hexagonal Gd2O3 [P-3m1], Ce substituting for Gd, 1 in 12 / r²SCAN (remark: doubtful: it includes the strain energy of another functional's geometry) / substitution energy 0.21 eV
In<sub>4</sub>Bi<sub>3</sub> [R-3], neutral C in an interstitial position, supercell of 28 atoms / PBEsol / density of states within about 0.4 eV of the Fermi level 0.469 states/eV per atom
AgAlSiO<sub>4</sub> [I-4], Ga-for-Si substitution, substituted fraction x = 1/5 / DD-PBE0 / computed gap between filled and empty levels 0.000 eV / net spin moment of the cell 1 μB / largest spin moment on one atom 0.118 μB
Co7Al [Fm-3m], Rh substituting for Co (next to 12 Co), 1 in 28 / N12 (remark: doubtful: it includes the strain energy of another functional's geometry) / substitution energy -0.08 eV
TiV<sub>2</sub>Ru [F-43m], neutral antisite vanadium on the Ti sublattice, supercell of 32 atoms / MGGAC / density of states within about 0.4 eV of the Fermi level 1.127 states/eV per atom
HfNbTi<sub>2</sub>C<sub>4</sub> [Cm] / GAM (remark: doubtful: it includes the strain energy of another functional's geometry) / formation energy -0.21 eV per atom
Rh<sub>3</sub>Ge<sub>2</sub> [P-3m1], Sn-for-Ge substitution, substituted fraction x = 1/12 / r²SCAN / lattice constant a 4.096 Å / lattice constant c 5.239 Å / mean distance from the doped site to its 8 nearest neighbours 2.628 Å / change in volume per atom 1.613 %
TaRh<sub>2</sub>(100) surface [Cmmm], 3.9 Å slab / r²SCAN / work function 4.70 eV
TaPd<sub>8</sub> [I4/mmm] / r2SCAN+SOC / density of states within about 0.2 eV of the Fermi level 0.689 states/eV per atom
Mn<sub>5</sub>BeTe<sub>6</sub> [Cm] / HSE06 (remark: not the ground state) / bulk modulus 43 GPa
CuBSSe [Cc], (010) surface, 14.4 Å film / LDA (remark: doubtful: it includes the strain energy of another functional's geometry) / surface energy 0.61 J/m²
Mg<sub>6</sub>CdZnS<sub>8</sub> [P4/mmm], neutral Mg vacancy (site 2 of 3), supercell of 32 atoms / r²SCAN / mean outward shift of the defect site's first shell of neighbours 0.074 Å / largest shift of a host atom 0.131 Å
Fe<sub>7</sub>Ga<sub>3</sub> [C2/m] / LDA / density of states within about 0.2 eV of the Fermi level 0.543 states/eV per atom / spin polarisation near the Fermi level -42.74 % / largest spin moment on one atom 2.423 μB
CoCu<sub>2</sub>(11-20) surface [P-6m2], 4.9 Å slab / HSEsol / density of states within about 0.2 eV of the Fermi level 0.320 states/eV per atom / largest spin moment on one atom 2.105 μB
Rb<sub>2</sub>TiCl<sub>4</sub>Br<sub>2</sub>(101) surface [I4/mmm], 11.7 Å slab / HISS / ionization energy 7.72 eV
CaRh<sub>6</sub>As<sub>4</sub> [P-6m2], Bi-for-As substitution (9-fold site), substituted fraction x = 1/12 / r2SCAN+SOC / density of states within about 0.4 eV of the Fermi level 0.469 states/eV per atom
NaSr2Ta3O9 [P-3m1], neutral Na-on-Ta antisite (site 1 of 2), 45-atom cell / MS0 (remark: doubtful: the average over energy may be far from the value at the Fermi level itself, and can even change the other way) / density of states within about 0.4 eV of the Fermi level 0.124 states/eV per atom
CoPtNi<sub>2</sub>(100) surface [I-4m2], 5.4 Å slab / HISS (remark: doubtful: the cells may be in different spin or electronic states, so their differences needn't come from the stated change) / magnetic moment 1.10 μB per atom
TiCu<sub>2</sub>Ni<sub>3</sub> [Imm2] / PBEsol / longitudinal speed of sound in a polycrystal 6.098 km/s / transverse speed of sound in a polycrystal 3.230 km/s / elastic Debye temperature 473.7 K
Zn<sub>13</sub>Al<sub>2</sub> [R-3m], neutral Al self-interstitial, 30-site supercell, μ_Al at the Al-rich limit / PBEsol / formation energy 0.55 eV
Sc7BiTe2Se2 [P1], middle pair / r²SCAN / density of states within about 0.4 eV of the Fermi level 0.819 states/eV per atom
Ag<sub>2</sub>Te<sub>2</sub>Se(010) surface [C2/m], 8.2 Å slab / HISS (remark: doubtful: it includes the strain energy of another functional's geometry) / surface energy 0.27 J/m²
TiMo<sub>3</sub>(010) surface [Cmmm], 6.7 Å slab / PET-OMAD-S (machine-learned potential) / surface energy 2.71 J/m²
PdPtSn [P-62m] / PBEsol (remark: doubtful) / density of states within about 0.4 eV of the Fermi level 0.317 states/eV per atom
Sc<sub>2</sub>Ge<sub>2</sub>Se<sub>5</sub> [Cm], neutral Se vacancy (site 1 of 5), supercell of 36 atoms / evGW0@r2SCAN (remark: doubtful) / computed widest gap near the Fermi level 0.825 eV / computed gap between filled and empty levels 0.825 eV
ZrNiCuAl [F-43m] / PBEsol / bulk modulus 155 GPa
VW<sub>4</sub>Ge<sub>2</sub>Si<sub>8</sub> [Fmm2], neutral antisite Ge on the W sublattice (next to 3 Ge and 7 Si), 45-atom simulation cell, with respect to the elemental phases / MACE-MPA-0 (machine-learned potential) / formation energy 3.58 eV
TiSi<sub>2</sub>NbC<sub>4</sub> [P3m1], neutral C vacancy (next to 1 Si and 3 Ti), 32-atom simulation cell, with respect to the elemental phases / PBEsol / formation energy 0.96 eV
Zr<sub>3</sub>Pt<sub>2</sub>AuAl<sub>3</sub>(10-10) surface [P-62m], 5.9 Å slab / HSE06 (remark: doubtful: it includes the strain energy of another functional's geometry) / surface energy 2.17 J/m²
MgLa2NbO6 [R-3], Cl substituting for O, 1 in 18 / r²SCAN / density of states within about 0.4 eV of the Fermi level 0.378 states/eV per atom
KCaCl<sub>3</sub> [Cmcm], Na-for-Ca substitution, substituted fraction x = 1/6 / r2SCAN+D3(BJ) / net spin moment of the cell 0.999 μB / largest spin moment on one atom 0.159 μB
Sn5Ge2Si5 [P3m1], neutral Si-on-Ge antisite (site 2 of 2), 36-atom cell / HSE06 / density of states within about 0.4 eV of the Fermi level 0.034 states/eV per atom